Calculated properties

Formula, Space group, System, Functional, Remark, Result
POF3 on the (100) surface of rhodium, -, -, r²SCAN+rVV10//rev-vdW-DF2, the same calculation in rev-vdW-DF2 missed its lab check, "adsorption energy (negative if bound) -1.05 eV; formation energy (against H2O(g), PH3(g), HF(g) and H2(g)) -3.09 eV"
elemental silicon, -, "nearest-neighbor O_i–Se_Si pair, charge +1, spin 1/2, about Cs symmetry, nucleus: Si with 3 Si at 2.33 to 2.35 Å and 1 Se at 2.59 Å, with the most spin, mean of 2 alike", r²SCAN on HSE06 geometries, probably depends on the cell's size, net spin on the atom (in its Voronoi cell) 0.162 electrons
chlorine substituting for oxygen in amorphous InGaZnO4, -, at an O position whose bonds measured 1.83 and 1.85 Å to Ga and 1.96 Å to Zn before the defect was introduced, HSE06 (relaxed in HSE06), a learned potential made the glass; not checked against measurements; one site in one model, "Fermi level, counted upwards from the conduction band minimum, at which the ion takes two electrons and parts into a neutral O vacancy and a distant ion (charge +1) 0.51 eV"
amorphous oxide with a metal composition of In:Ga:Zn = 3:2:1, -, "O atom (bonded to 2 In, 1 Ga and 1 Zn at 2.01 to 2.11 Å), melt-quench model no. 7, without defects", r²SCAN with semicore states, such values missed their lab check; a learned potential made the glass, quadrupole coupling C_Q of ¹⁷O 2.45 MHz
amorphous In-Ga-Zn oxide (In:Ga:Zn = 2:3:1), -, "O atom (bonded to 1 In and 2 Ga at 1.84 to 2.18 Å), defect-free, quenched sample 7", LAK on r²SCAN geometries, such values missed their lab check; a learned potential made the glass, quadrupole coupling C_Q of ¹⁷O 5.45 MHz
"hydroxylated α-Al2O3(0001), with 15.3 bridging OH per nm²", -, "Ru atom (in C5H5Ru; bonded to 5 C, and to 3 O of the surface) of the adsorbed product of the step O-H* + RuCp2 → O-Ru(C5H5)* + CpH, coverage 0.73 per nm²", HSE06 ΔSCF on r²SCAN+rVV10 geometries, not checked against measurements; the product may have lower forms; less sure for a transition metal in a compound, core-level Ru 3d5/2 binding-energy shift (relative to Ru bonded to 10 C in gaseous RuCp2) -0.78 eV
hafnium dioxide, "Pca21, No. 29", "nearest-neighbor Y_Hf–Al_Hf pair, ground-state configuration in each charge state", HSE06, not checked against measurements, "lowest principal value of the elastic dipole (positive if it expands the crystal) (charge -2, Fermi level at the valence band top) 0.4 eV; middle principal value of the elastic dipole (positive if it expands the crystal) (charge -2, Fermi level at the valence band top) 3.5 eV; highest principal value of the elastic dipole (positive if it expands the crystal) (charge -2, Fermi level at the valence band top) 16.2 eV"
trimolybdenum silicide, "Pm-3n, No. 223", "Al_Mo center, chemical-potential range limited by precipitation of the pure elements or by vacancies forming spontaneously, without other compounds as competing phases", optB86b-vdW on r²SCAN geometries, not checked against measurements, "solution energy (Mo-rich, Al from bulk Al) 0.95 eV; solution energy (Si-rich, Al from bulk Al) 0.54 eV"